PBEsol+DMFT run on orthorhombic BeSiN2 [Pna21], Ni substituting for Si, 1 in 8 finished: largest lasting moment of a d shell in the paramagnet = 1.319 μB, largest instantaneous moment of a d shell = 1.663 μB
r²SCAN run on TaPt [P4/nmm, tetragonal] finished: lattice constant a = 3.344 Å, lattice constant c = 5.975 Å
rVV10 run on LiCdBO3 [P-1] finished: calculated band gap = 2.41 eV
r²SCAN run on Co2P2O7 [P21/c], (010) surface, 4.8 Å film (remark: not the ground state) finished: surface energy = 0.75 J/m²
TASK run on Al6N5P [R3, rhombohedral] finished: onset of strong absorption (10 per μm) = 5.243 eV, reflectance at 589 nm = 13.41 %, refractive index at 589 nm = 2.156, extinction coefficient at 589 nm = 0.000, refractive index at 193 nm = 2.703, extinction coefficient at 193 nm = 0.793
GGA-PBEsol run on Fe8CoNi [P3m1], Al substituting for Fe (site 5 of 8), 4.17% Al (remark: doubtful) finished: lattice constant a = 2.443 Å, lattice constant c = 19.56 Å, mean distance from the doped site to its 12 nearest neighbours = 2.459 Å, change in volume per atom = 1.575 %
r²SCAN run on CaSc2Cu9 [C2/m, monoclinic], v(Sc)^0 center, 36-atom cell finished: mean outward shift of the defect site's first shell of neighbours = -0.018 Å, largest shift of a host atom = 0.285 Å
LDA run on Ga4Al3P3As4 [R3m, rhombohedral], P(i)^0 center, 42-atom cell (remark: doubtful) finished: net spin moment of the cell = 0.308 μB, largest spin moment on one atom = 0.030 μB
MS2 run on Pb7Se4Te3 [Cm], neutral Te interstitial, 42-atom cell finished: calculated widest gap near the Fermi level = 0.445 eV, calculated gap between filled and empty levels = 0.445 eV
r²SCAN run on ZnSeF [C2, monoclinic], (100) surface plane, 6.8 Å film finished: ionization potential = 6.65 eV
BEEF-vdW run on ordered PbSe0.625Te0.375 [R-3m, rhombohedral] finished: calculated widest gap near the Fermi level = 0.734 eV, calculated gap between filled and empty levels = 0.734 eV
PET-OMat-S+D3(BJ) (machine-learned potential) run on ZrVI6 [P-31m, trigonal], Br(I) center, 1 in 18 (remark: not the ground state) finished: substitution energy = -0.48 eV
MS0 run on Li2RaGeTe2Se2 [Fmm2, orthorhombic] (remark: doubtful: it includes the strain energy of another functional's geometry) finished: energy of mixing from Li2RaGeSe4 and Li2RaGeTe4 in the I-42m structure = 17.08 meV/atom
r²SCAN run on Ta3Mo [Immm, orthorhombic], v(Mo)^0 center, 36-atom cell finished: density of states within about 0.4 eV of the Fermi level = 0.913 states/eV per atom
PET-OMAD-S (machine-learned potential) run on TiAu2Sn [P4/mmm, tetragonal], Sn(Au)^0 center, 32-atom cell, from the pure elements finished: formation energy = -0.05 eV
GGA-PBEsol run on V5Al3 [I4/mmm], (100) surface, 3.7 Å film finished: surface energy = 2.15 J/m²